Simulation summary

Sm3Cu4Sn4 (Immm) | r2SCAN (remark: 4f moments left out) | magnetic moment 0.00 μB/atom
Mn3Co4Ga (Im-3m) | r2SCAN | magnetic moment 1.51 μB/atom
La2Ni5B4 (C2/m) | r2SCAN | magnetic moment 0.00 μB/atom
Y2Rh12Si7 (P-3) | r2SCAN | magnetic moment 0.00 μB/atom
PtZr7O16 (P1) | r2SCAN | magnetic moment 0.08 μB/atom
FeGa15Si8Te8 (C2) | r2SCAN+rVV10 | magnetic moment 0.00 μB/atom
Mg15PdSi8O32 (R-3m) | r2SCAN0 (remark: the magnetic order is undecided) | magnetic moment 0.04 μB/atom
hexagonal La2O3 (P-3m1) | HSE06 | magnetic moment 0.00 μB/atom
B2 ScAg (Pm-3m) | PBEsol | magnetic moment 0.00 μB/atom
cubic SrVO3 (Pm-3m) | r2SCAN | magnetic moment 0.20 μB/atom
Ca3VN3 (Cmcm) | r2SCAN+rVV10 | magnetic moment 0.00 μB/atom
Ti3ZnB4 (P-6m2) | r2SCAN | magnetic moment 0.00 μB/atom